PBEsol run on tetragonal TiPt₆Ga intermetallic (P4/mmm, tetragonal), point defect Fe_{Pt} (next to 2 Ga, 8 Pt and 2 Ti), site fraction 1/24 finished: density of electronic states g(E) within roughly 0.4 eV on either side of the Fermi level = 0.506 states/eV per atom, DOS spin polarization near E_F = -16.58 %, net spin magnetisation per cell = 3.551 Bohr magnetons, maximum local spin moment = 2.746 Bohr magnetons
PBEsol run on tetragonal ordered Ta₀.₈Nb₀.₂Ir (P4/mmm, tetragonal) finished: density of electronic states g(E) within roughly 0.4 eV on either side of the Fermi level = 0.764 states/eV per atom
HSE06 run on Nb3Mo4 (R-3) finished: density of electronic states g(E) within roughly 0.4 eV on either side of the Fermi level = 0.515 states/eV per atom
r2SCAN+SOC run on tetragonal V₅RhPt₄ intermetallic (P4/mmm, tetragonal) finished: density of electronic states g(E) within roughly 0.4 eV on either side of the Fermi level = 0.797 states/eV per atom
r2SCAN run on trigonal hafnium zirconium niobium nitride (Hf₆ZrNbN₈) (P3m1, trigonal), point defect C_{N} (site 7 of 8), 4.17% C-doped finished: density of electronic states g(E) within roughly 0.4 eV on either side of the Fermi level = 0.249 states/eV per atom
PBEsol run on orthorhombic Ag₂Cu₃Al₈ intermetallic (Cmmm, orthorhombic), point defect In_{Ag}, site fraction 1/4 finished: density of electronic states g(E) within roughly 0.4 eV on either side of the Fermi level = 0.291 states/eV per atom
HSE03 run on TaPdNiTe3, neutral Te vacancy (next to 3 Pd and 1 Ta) in a sheet, 36-atom cell finished: density of electronic states g(E) within roughly 0.4 eV on either side of the Fermi level = 0.258 states/eV per atom
r2SCAN+SOC run on Ca2MgZnBi4 (C2), Ga substituting for Zn, 1 in 4 finished: density of electronic states g(E) within roughly 0.4 eV on either side of the Fermi level = 0.245 states/eV per atom
OFR2 run on hexagonal V₂W intermetallic (P6₃/mmc, hexagonal) finished: density of electronic states g(E) within roughly 0.4 eV on either side of the Fermi level = 0.757 states/eV per atom
PBEsol run on tetragonal zirconium nickel arsenide (ZrNi₅As) (P4/mmm, tetragonal), point defect Ga_{As}, site fraction 1/4 finished: density of electronic states g(E) within roughly 0.4 eV on either side of the Fermi level = 0.391 states/eV per atom
r2SCAN run on monoclinic Ca₃Cu₂Al₇ intermetallic (C2/m, monoclinic) finished: density of electronic states g(E) within roughly 0.4 eV on either side of the Fermi level = 0.352 states/eV per atom
r2SCAN run on hexagonal Sc₃Pd₂In₄ intermetallic (P6̄, hexagonal), neutral point defect Sc_{Pd} (next to 3 In and 6 Sc), supercell size: 27 atoms finished: density of electronic states g(E) within roughly 0.4 eV on either side of the Fermi level = 0.508 states/eV per atom